{"formula": "LuIrAl", "sg": "P-62m", "case": "biaxially strained by -2.4% in the (0001) plane", "xc": "LDA", "calculated band gap [eV]": 0.00}
{"formula": "Mg3Zn2CdSe3Te3", "sg": "Cm", "xc": "HSE06", "calculated band gap [eV]": 2.25}